Calculated properties

formula  space group  system  method  remark  substitution energy E_sub [eV]
Al3AsP2  P3m1  Te substitutional on As (Te_As), 1 in 4  r2SCAN+D3(BJ)-ATM  doubtful: it includes the strain energy of another functional's geometry  1.4
ordered PbZr0.5Ti0.5O3  Pm  N substitutional on O (N_O) (next to 2 Zr), 1 in 18  AM05  doubtful: it includes the strain energy of another functional's geometry  4.9
MgCu2  Fd-3m  Ag substituting for Cu, 1 in 16  SevenNet-l3i5 (machine-learned potential)  -  0.2
ordered Mg0.25Cd0.25Zn0.5O  Amm2  Sn substitutional on Cd (Sn_Cd), 1 in 4  MS2  doubtful: it includes the strain energy of another functional's geometry  -0.5